W2PtPd3 (Pmm2), (110) surface, t_film = 6.8 Å / DFT-HSE06 / theoretical band gap: 0.00 eV
ScPtAl (Pnma), (001) surface, t_film = 11.3 Å / r²SCAN+SOC / theoretical band gap: 0.00 eV